Calculated properties

Within optB88-vdW//r²SCAN+rVV10, the reaction O-[C6H11]* + HfCl4 → O-HfCl3* + [C6H11]Cl at a full inhibitor layer of 3-hexyne (bound by hexyne + H* → C6H11*; 2.5 per nm²) on a-HfO2 with an OH site density of 6.7 sites/nm² (1.19 nm² cell) (remark: not checked against measurements; from a constrained structure, not a true saddle; one patch of a glass that a learned potential made) is found to have an energy of the transition state with respect to the separated reactants of 0.48 eV and a transition-state energy relative to the adsorbed state of 1.88 eV.
Within ωB97M-V//r²SCAN+rVV10, the reaction O-H* + HfCl4 → O-HfCl3* + HCl at a full inhibitor layer of butylphosphonic acid (bound by BuPO3H2 + OH* → PC4H10O3* + H2O; 4.5 per nm²) on hydroxylated m-ZrO2(-111) slab carrying 4.5 bridging OH per nm² (1.33 nm² cell) (remark: not checked against measurements; from a constrained structure, not a true saddle; the reference layer relaxed to a lower form) is found to have an energy of the transition state with respect to the separated reactants of 3.22 eV, a transition-state energy relative to the adsorbed state of 4.81 eV and an increase in TS energy caused by the inhibitor, relative to the uninhibited surface, each at its best site of 5.63 eV.
The reaction [C5H7O2]* + Mo(CO)6 → [C5H7O2]Mo(CO)5* + CO at a full inhibitor layer of acetylacetone (enol) (bound by Hacac + OH* → C5H7O2* + H2O; 3.6 per nm²) on a-Al2O3 with an OH site density of 7.2 sites/nm² (1.11 nm² cell) was studied in rev-vdW-DF2//r²SCAN+rVV10 (remark: not checked against measurements; one patch of a glass that a learned potential made; the slab has a lower form), where its energy of the transition state with respect to the separated reactants equals 0.86 eV, its transition-state energy relative to the adsorbed state equals 1.23 eV, its reaction energy from the separated reactants to the adsorbed products equals 0.53 eV and its reaction energy from the separated reactants to the separated products equals 0.54 eV.
The reaction [C2F3O2]* + Ru(tmm)(CO)3 → [C2F3O2]Ru(tmm)(CO)2* + CO (Ru(tmm)(CO)3 = tricarbonyl(trimethylenemethane)ruthenium) at a full inhibitor layer of CF3COOH (bound by CF3COOH → C2O2F3* + ½ H2; 5.6 per nm²), less one molecule per cell, on clean (100)-oriented TiN surface (1.78 nm² cell) was studied in optB88-vdW//r²SCAN+rVV10 (remark: not checked against measurements; from a constrained structure, not a true saddle), where its energy of the transition state with respect to the separated reactants equals 4.55 eV.
The reaction MoCp2H2 → C10H11Mo* + H* (by C-H scission; MoCp2H2 = bis(cyclopentadienyl)dihydridomolybdenum) on bare Mo(110) slab (1.12 nm² cell) was studied in rev-vdW-DF2//r²SCAN+rVV10 (remark: r2SCAN+rVV10 missed its lab check on barriers), where its energy of the transition state with respect to the separated reactants equals -2.76 eV.
The reaction O-[C5H13O2Si]* + Mo(NtBu)2(NMe2)2 → O-Mo(NtBu)2(NMe2)* + [C5H13O2Si]NMe2 (Mo(NtBu)2(NMe2)2 = bis(tert-butylimido)bis(dimethylamido)molybdenum) at a full inhibitor layer of trimethoxy(propyl)silane (bound by Si(nPr)(OMe)3 + H* → SiC5H13O2* + CH4O; 2.8 per nm²) on a-SiO2 with an OH site density of 4.1 sites/nm² (1.45 nm² cell) was studied in ωB97M-V//r²SCAN+rVV10 (remark: not checked against measurements; from a constrained structure, not a true saddle; one patch of a glass that a learned potential made; the slab has a lower form), where its energy of the transition state with respect to the separated reactants equals 3.55 eV and its transition-state energy relative to the adsorbed state equals 4.51 eV.
The reaction Hf(NMe2)4 → C8H23HfN4* + H* (by C-H scission; Hf(NMe2)4 = tetrakis(dimethylamido)hafnium) at a full inhibitor layer of acetylacetone (enol) (bound by Hacac → C5H7O2* + ½ H2; 2.5 per nm²) on bare Ru(0001) slab (1.57 nm² cell) was studied in optB88-vdW//r²SCAN+rVV10 (remark: not checked against measurements; the inhibitors move aside, over an unknown barrier), where its energy of the transition state with respect to the separated reactants equals 0.03 eV, its transition-state energy relative to the adsorbed state equals 1.20 eV, its increase in TS energy caused by the inhibitor, relative to the uninhibited surface, each at its best site equals 2.76 eV and its reaction energy from the separated reactants to the adsorbed products equals -0.86 eV.
Within rev-vdW-DF2//r²SCAN+rVV10, the reaction Hf(NMe2)4 → C8H23HfN4* + H* (by C-H scission; Hf(NMe2)4 = tetrakis(dimethylamido)hafnium) at a full inhibitor layer of bis(dimethylamino)dimethylsilane (bound by SiMe2(NMe2)2 → SiC4H12N* + C2H6N*; 1.3 per nm²) on bare W(110) (1.48 nm² cell) (remark: not checked against measurements; an unconfirmed saddle; the inhibitors move aside, over an unknown barrier) is found to have an energy of the transition state with respect to the separated reactants of 1.03 eV, a transition-state energy relative to the adsorbed state of 1.67 eV and an increase in TS energy caused by the inhibitor, relative to the uninhibited surface, each at its best site of 4.07 eV.
Within optB88-vdW//r²SCAN+rVV10, the reaction [C4H8O]* + Ru(tmm)(CO)3 → [C4H8O]Ru(tmm)(CO)2* + CO (Ru(tmm)(CO)3 = tricarbonyl(trimethylenemethane)ruthenium) at a full inhibitor layer of butanal (bound by butanal → C4H8O*; 0.9 per nm²) on NH2/NH-terminated amorphous Si3N4 (4.3 NH2/nm², 4.3 NH/nm²) (1.16 nm² cell) (remark: not checked against measurements; a spectator ligand has slipped on or left its metal; its edge-sharing tetrahedra may be unusually reactive; one patch of a glass that a learned potential made; the slab has a lower form) is found to have an energy of the transition state with respect to the separated reactants of 1.94 eV, a transition-state energy relative to the adsorbed state of 2.85 eV, a reaction energy from the separated reactants to the adsorbed products of 1.80 eV and a reaction energy from the separated reactants to the separated products of 1.81 eV.
The reaction Hf(NEtMe)4 → C12H31HfN4* + H* (by C-H scission; Hf(NEtMe)4 = tetrakis(ethylmethylamido)hafnium) at a full inhibitor layer of pyridine (bound by pyridine → C5H4N* + ½ H2; 4.7 per nm²) on bare Cu(111) slab (1.48 nm² cell) was studied in rev-vdW-DF2//r²SCAN+rVV10 (remark: not checked against measurements; a higher saddle may lie on the way; the inhibitors move aside, over an unknown barrier), where its energy of the transition state with respect to the separated reactants equals 2.24 eV, its transition-state energy relative to the adsorbed state equals 2.88 eV and its increase in TS energy caused by the inhibitor, relative to the uninhibited surface, each at its best site equals 3.00 eV.
Within r²SCAN+rVV10, the reaction Si-O + H2 → Si-H + H-O of one molecule with one Si-O bond in amorphous SiOCN with 11% H (modelled as Si40O40N18C10H14) (mean over 3 typical bonds) (remark: barely checked against measurements; the glass is a bond-switching model; probably about 0.2 eV too low, to judge by coupled cluster on molecules; at some sites the attacked bond doesn't fully break) is found to have an E(TS) − E(free molecule) − E(empty glass) of 2.80 eV and an activation barrier ΔE‡ referenced to the molecule's most stable precursor state at the bond of 2.80 eV.
The reaction HfCl4 → HfCl3* + Cl* at a full inhibitor layer of aniline (bound by aniline → C6H6N* + ½ H2; 4.3 per nm²), less one molecule per cell, on clean (110)-oriented NiAl surface (0.92 nm² cell) was studied in optB88-vdW//r²SCAN+rVV10 (remark: not checked against measurements; the top may be a constrained point on the way into the layer), where its energy of the transition state with respect to the separated reactants equals -0.06 eV and its increase in TS energy caused by the inhibitor, relative to the uninhibited surface, each at its best site equals 0.93 eV.
The reaction Ti-O + H2O → Ti-OH + H-O of one molecule with one Ti-O bond in non-crystalline TiO2 (at one 1.88 Å bond picked for a low transition state, with the attacked Ti bonded to 5 O, and the leaving O to 3 Ti at angles of 101° and 127° to the bond) was studied in r²SCAN on r²SCAN+rVV10 geometries (remark: barely checked against measurements; a learned potential made the glass; other bonds change too; probably about 0.2 eV too low, to judge by coupled cluster on molecules; the search is unsure in glasses with a metal; the attacked bond doesn't fully break), where its E(TS) − E(free molecule) − E(empty glass) equals -0.01 eV and its activation barrier ΔE‡ referenced to the molecule's most stable precursor state at the bond equals 0.74 eV.
Within PBE0-D3(BJ) on r²SCAN+rVV10 geometries, the reaction Zr-O + H2O → Zr-OH + H-O of one molecule with one Zr-O bond in non-crystalline ZrSiO4 (at one 2.02 Å bond picked for a low product, with the attacked Zr bonded to 6 O, and the leaving O to 3 Zr at angles of 92° and 159° to the bond) (remark: barely checked against measurements; a learned potential made the glass; other bonds change too; probably about 0.2 eV too low, to judge by coupled cluster on molecules; the search is unsure in glasses with a metal; the attacked bond doesn't fully break; a higher saddle may lie on the way) is found to have an E(TS) − E(free molecule) − E(empty glass) of 0.70 eV.